DFT results

ZnSnSi2O6 in C2/c; r²SCAN; EFG tensor eigenvalue Vzz for Si -2.41 ×10²¹ V/m²; silicon electric field gradient (EFG) asymmetry parameter 0.26
Ba2Pd in I41/amd; r²SCAN; width of the hyperbolic frequency range 0.00 eV; ⟨ε2^inter⟩ (800–2500 nm) 21
KAgYCl6 in C2; r2SCAN+rVV10 shifted to the HSE06 gap; index of refraction at 589 nm along a principal axis tilted 38° from a 1.62; principal refractive index at 589 nm (axis inclined 42° to c) 1.95; nb(589 nm) 2.11
RuB in I41md; r²SCAN; Re εr at 633 nm wavelength 14; imaginary dielectric function ε2(633 nm) 18
BaMg3Pt2 in C2/m; r²SCAN; absorptive part of the interband relative permittivity at 3 eV 7.9; absorptive part of the interband relative permittivity at 5 eV 3.6
AgHgSbSe2 in P2_1/m; r2SCAN+rVV10; me*[010] 0.12 m₀; out-of-plane (⊥ ab) electron effective mass m* 1.0 m₀; me* along a 2.1 m₀
V4WCr5 in P4/mmm; r²SCAN; formation energy 0.04 eV atom⁻¹
Ba2GaMoO6 in I4/mmm; r2SCAN+U; mean Bader effective charge QB of Ba 1.58 e; mean Bader effective charge QB of Ga 2.01 e; mean Bader effective charge QB of Mo 2.60 e; mean Bader effective charge QB of O -1.30 e